Computed values

| crystal | symmetry | system | functional | remark | result |
|---|---|---|---|---|---|
| Ta2Ir5RuGe4 | I4/mmm | under biaxial strain of +0.8% in the (001) plane | mBEEF | - | N(E) within ~0.4 eV of EF 0.466 states/eV per atom |
| In2SnGeTe4 | P-1 | P2/m order | PBEsol | - | N(E) within ~0.4 eV of EF 0.407 states/eV per atom |
| CaV4O10 | Pmm2 | no spin | PBEsol | - | N(E) within ~0.4 eV of EF 0.478 states/eV per atom; energy relative to the solution obtained from ferromagnetic initial spins 18.92 meV per V atom |
| Zr4Ir4Si3Ge | Pm | - | rMGGAC | - | N(E) within ~0.4 eV of EF 0.502 states/eV per atom |
| TiNb2Ru4Al | R3m | ordered R3m structure with 25% unlike-atom pairs | PBEsol | - | N(E) within ~0.4 eV of EF 0.578 states/eV per atom; Γ-point frequency of the computational cell's topmost phonon branch 315.9 cm^-1; relative energy taking the R-3m atomic ordering with 100% unlike-species pairs as zero 9.347 meV/atom |
| ScRhCoSi2 | C2 | - | PBEsol | doubtful: it relaxed to a cell whose proportions differ from the given one's by over 8% | N(E) within ~0.4 eV of EF 0.517 states/eV per atom; relative energy vs. I-4m2 ordering -8.418 meV/atom |
| SrPtIn | Pnma | - | HSE06 | - | N(E) within ~0.4 eV of EF 0.434 states/eV per atom |
| V4SeTe7 | P3m1 | - | rev-vdW-DF2 | - | N(E) within ~0.4 eV of EF 0.588 states/eV per atom; spin polarization near the Fermi level -18.01 %; largest single-site spin moment (m_max) 0.874 μB |
| ScTi2Cr3 | P4/mmm | +3.6% biaxial strain in the (001) plane, other dimensions held | PBEsol | doubtful | N(E) within ~0.4 eV of EF 1.214 states/eV per atom; largest single-site spin moment (m_max) 2.713 μB; strain energy Es 29.19 meV/atom; avg. in-plane stress (+ = tension) 8.494 GPa |
| HfGeSn2Se8 | P-1 | - | r2SCAN | doubtful: the average over energy may be far from the value at the Fermi level itself, and can even change the other way | N(E) within ~0.4 eV of EF 0.368 states/eV per atom |
| TaNb2Mn3 | I4/mmm | - | BEEF-vdW | - | N(E) within ~0.4 eV of EF 0.443 states/eV per atom |
| Pd3TaTeSe7 | Pm | lattice parameters set to Pt3TaTeSe7 values | r²SCAN+D3(BJ) | - | N(E) within ~0.4 eV of EF 0.406 states/eV per atom |
| ZrTa5B6 | C2/m | under biaxial strain of +1% in the (001) plane | PBEsol | - | N(E) within ~0.4 eV of EF 0.212 states/eV per atom; strain energy Es 3.498 meV/atom; avg. in-plane stress (+ = tension) 4.747 GPa |
| Ca2Cu6P5 | I4/mmm | -2.4% biaxial strain in the (001) plane | r²SCAN+D3(BJ) | - | N(E) within ~0.4 eV of EF 0.190 states/eV per atom |
| GeSe2 (germanium diselenide) | Pbcn | - | r2SCAN | - | N(E) within ~0.4 eV of EF 0.114 states/eV per atom |
| Ta2NiSi3 | Fmmm | - | PBEsol | - | N(E) within ~0.4 eV of EF 0.487 states/eV per atom |
| Ca2Ag7AuP4 | Pm | under biaxial strain of -1.2% in the (001) plane | PBEsol | - | N(E) within ~0.4 eV of EF 0.182 states/eV per atom; strain energy Es 2.504 meV/atom; avg. in-plane stress (+ = tension) -1.823 GPa |
| Pb6GeSi5 | P3m1 | lattice parameters set to Sn6GeSi5 values | r2SCAN | - | N(E) within ~0.4 eV of EF 0.203 states/eV per atom |
| La4Y2Si3Se3 | C2/m | - | HSE06 | - | N(E) within ~0.4 eV of EF 0.236 states/eV per atom |
| TaNb2Ni2Al7 | Cm | under biaxial strain of +1% in the (100) plane | r2SCAN | - | N(E) within ~0.4 eV of EF 0.583 states/eV per atom; strain energy Es 2.715 meV/atom; avg. in-plane stress (+ = tension) 2.962 GPa |
| TaNbWMo | Cmmm | - | LDA | - | N(E) within ~0.4 eV of EF 0.733 states/eV per atom |
| Sn3SSe3Te2 | P3m1 | ordered P3m1 structure with 12% unlike-atom pairs | PBEsol+D3(BJ) | - | N(E) within ~0.4 eV of EF 0.272 states/eV per atom |
| Mn2FeIn3 | P4/mmm | - | BEEF-vdW | - | N(E) within ~0.4 eV of EF 0.783 states/eV per atom; spin polarization near the Fermi level -28.04 %; largest single-site spin moment (m_max) 3.013 μB |
| FeNb2S6 | Cc | - | PBEsol | - | N(E) within ~0.4 eV of EF 0.378 states/eV per atom; spin polarization near the Fermi level 12.09 %; largest single-site spin moment (m_max) 1.099 μB |